Simulation summary

the reaction SiHF3* → SiF3* + H* on Rh(100) by harmonic transition-state theory on r2SCAN+rVV10//rev-vdW-DF2 (remark: the same calculation in rev-vdW-DF2 missed its lab check on barriers; it probably has a faster way to split; no saddle was found on the path) => log10 of the forward rate constant in s⁻¹ (200 °C) 12.0, log10 of the forward rate constant in s⁻¹ (300 °C) 12.2, log10 of the forward rate constant in s⁻¹ (400 °C) 12.4, log10 of the backward rate constant in s⁻¹ (300 °C, per site at unit coverages) -1.8, log10 of the reaction probability per collision from the gas (300 °C) -0.4
MoO₂Br₂* dissociation to MoOBr₂* + O* on H/Mo(321) with 10.8 H atoms/nm², supercell area of 1.11 nm² by harmonic transition-state theory on rev-vdW-DF2 (remark: this method missed its lab check on clean surfaces' barriers; it may split as it lands; a ligand has nearly left the adsorbed molecule; may be too fast, as any rise to the separated fragments isn't counted; further bonds break past the saddle) => log10 of the forward rate constant in s⁻¹ (200 °C) 7.4, log10 of the forward rate constant in s⁻¹ (300 °C) 8.3, log10 of the forward rate constant in s⁻¹ (400 °C) 9.0
splitting of SiH₂OC(CH₃)(CHC(CH₃)(O))* on Ru(101̄1) into co-product adsorbates acetylacetonate (acac*) and SiH₂*, acac: acetylacetonate by harmonic transition-state theory on RPBE//rev-vdW-DF2 (remark: the barrier may be too low, as DFT didn't follow the whole path) => log10 of the forward rate constant in s⁻¹ (200 °C) 12.5, log10 of the forward rate constant in s⁻¹ (300 °C) 12.6, log10 of the forward rate constant in s⁻¹ (400 °C) 12.7
CN* → C* + N* on N-precovered Ir(111) (5.8 N/nm²), supercell area of 1.03 nm² by harmonic transition-state theory on RPBE//rev-vdW-DF2 (remark: the barrier may be too high, as the path starts above the reactants' lowest state) => log10 of the forward rate constant in s⁻¹ (200 °C) -19.4, log10 of the forward rate constant in s⁻¹ (300 °C) -13.9, log10 of the forward rate constant in s⁻¹ (400 °C) -10.1, log10 of the backward rate constant in s⁻¹ (300 °C, per site at unit coverages) 0.4